compound  space group  case  functional  principal ¹⁴N hyperfine value (smallest in size) [MHz]  principal ¹⁴N hyperfine value (middle in size) [MHz]  principal ¹⁴N hyperfine value (largest in size) [MHz]  core-polarization part of the isotropic ¹⁴N hyperfine coupling [MHz]
wurtzite AlN  P63mc  Sc on Al's site next to interstitial N, charge +1, spin 1, about Cs symmetry, nucleus: N with 4 Al at 1.84 to 1.91 Å, 2.72 Å from the atom with the most spin, mean of 2 alike  HSE  1.84  1.90  4.53  -0.72